Within scalar-relativistic r2SCAN, an isolated neutral Ga–Xe atom pair (lowest-lying state found, classical elastic scattering, repulsive part of the interaction, vs. relative kinetic energy) (remark: not checked against measurements) is found to have a cross section for momentum transfer at an energy of 100 eV of 4.88 Å², a cross section for momentum transfer at an energy of 300 eV of 3.00 Å², a cross section for momentum transfer at an energy of 1000 eV of 1.67 Å² and a cross section for momentum transfer at an energy of 3000 eV of 0.873 Å².
Within scalar-relativistic ωB97M-V, an isolated neutral Cr–La atom pair (lowest-lying state found, classical elastic scattering, repulsive part of the interaction, vs. relative kinetic energy) (remark: not checked against measurements) is found to have a cross section for momentum transfer at an energy of 100 eV of 4.19 Å², a cross section for momentum transfer at an energy of 300 eV of 2.69 Å², a cross section for momentum transfer at an energy of 1000 eV of 1.48 Å² and a cross section for momentum transfer at an energy of 3000 eV of 0.782 Å².
Within scalar-relativistic CCSD(T), an isolated neutral Rh–In atom pair (lowest-lying state found, classical elastic scattering, repulsive part of the interaction, vs. relative kinetic energy) (remark: not checked against measurements) is found to have a cross section for momentum transfer at an energy of 100 eV of 5.25 Å² and a cross section for momentum transfer at an energy of 300 eV of 3.38 Å².
an isolated neutral Rb–Ir atom pair (lowest-lying state found, classical elastic scattering, repulsive part of the interaction, vs. relative kinetic energy) was studied in scalar-relativistic CCSD(T) (remark: not checked against measurements), where its cross section for momentum transfer at an energy of 100 eV equals 4.94 Å², its cross section for momentum transfer at an energy of 300 eV equals 3.27 Å², its cross section for momentum transfer at an energy of 1000 eV equals 1.89 Å² and its cross section for momentum transfer at an energy of 3000 eV equals 1.04 Å².
Within scalar-relativistic r2SCAN, an isolated neutral Li–Ir atom pair (lowest-lying state found, classical elastic scattering, repulsive part of the interaction, vs. relative kinetic energy) (remark: not checked against measurements) is found to have a cross section for momentum transfer at an energy of 100 eV of 2.05 Å², a cross section for momentum transfer at an energy of 300 eV of 1.14 Å², a cross section for momentum transfer at an energy of 1000 eV of 0.526 Å² and a cross section for momentum transfer at an energy of 3000 eV of 0.224 Å².
Within scalar-relativistic MP2, an isolated pair of neutral Na and Hg atoms (lowest electronic state found, classical scattering by the repulsive part of the potential, by centre-of-mass energy) (remark: not checked against measurements) is found to have a cross section for momentum transfer at an energy of 100 eV of 3.93 Å², a cross section for momentum transfer at an energy of 300 eV of 2.34 Å² and a cross section for momentum transfer at an energy of 1000 eV of 1.19 Å².
Within scalar-relativistic r2SCAN, an isolated neutral Kr–Tc atom pair (lowest-lying state found, classical elastic scattering, repulsive part of the interaction, vs. relative kinetic energy) (remark: not checked against measurements) is found to have a cross section for momentum transfer at an energy of 100 eV of 4.78 Å², a cross section for momentum transfer at an energy of 300 eV of 3.02 Å², a cross section for momentum transfer at an energy of 1000 eV of 1.63 Å² and a cross section for momentum transfer at an energy of 3000 eV of 0.849 Å².
Within scalar-relativistic PBE0, an isolated pair of neutral Zn and Sb atoms (lowest electronic state found, classical scattering by the repulsive part of the potential, by centre-of-mass energy) (remark: not checked against measurements) is found to have a cross section for momentum transfer at an energy of 100 eV of 4.44 Å², a cross section for momentum transfer at an energy of 300 eV of 2.86 Å², a cross section for momentum transfer at an energy of 1000 eV of 1.58 Å² and a cross section for momentum transfer at an energy of 3000 eV of 0.832 Å².
an isolated pair of neutral Al and Sc atoms (lowest electronic state found, classical scattering by the repulsive part of the potential, by centre-of-mass energy) was studied in scalar-relativistic Hartree-Fock (remark: not checked against measurements), where its cross section for momentum transfer at an energy of 100 eV equals 3.32 Å², its cross section for momentum transfer at an energy of 300 eV equals 1.77 Å², its cross section for momentum transfer at an energy of 1000 eV equals 0.764 Å² and its cross section for momentum transfer at an energy of 3000 eV equals 0.334 Å².
an isolated neutral Na–Bi atom pair (lowest-lying state found, classical elastic scattering, repulsive part of the interaction, vs. relative kinetic energy) was studied in scalar-relativistic ωB97M-V (remark: not checked against measurements), where its cross section for momentum transfer at an energy of 100 eV equals 4.00 Å², its cross section for momentum transfer at an energy of 300 eV equals 2.43 Å², its cross section for momentum transfer at an energy of 1000 eV equals 1.24 Å² and its cross section for momentum transfer at an energy of 3000 eV equals 0.612 Å².
Within scalar-relativistic LDA, an isolated neutral Mn–Rh atom pair (lowest-lying state found, classical elastic scattering, repulsive part of the interaction, vs. relative kinetic energy) (remark: not checked against measurements) is found to have a cross section for momentum transfer at an energy of 100 eV of 3.62 Å², a cross section for momentum transfer at an energy of 300 eV of 2.37 Å², a cross section for momentum transfer at an energy of 1000 eV of 1.36 Å² and a cross section for momentum transfer at an energy of 3000 eV of 0.725 Å².
an isolated neutral He–Cr atom pair (lowest-lying state found, classical elastic scattering, repulsive part of the interaction, vs. relative kinetic energy) was studied in scalar-relativistic PBE0 (remark: not checked against measurements), where its cross section for momentum transfer at an energy of 100 eV equals 1.22 Å², its cross section for momentum transfer at an energy of 300 eV equals 0.569 Å², its cross section for momentum transfer at an energy of 1000 eV equals 0.219 Å² and its cross section for momentum transfer at an energy of 3000 eV equals 0.0721 Å².